Simulation summary

Cr1 Ga5 Y1 (space group P4/mmm, tetragonal) / DFT (r2SCAN) / magnetisation: 0.26 T / spin polarisation at Fermi level: -17 %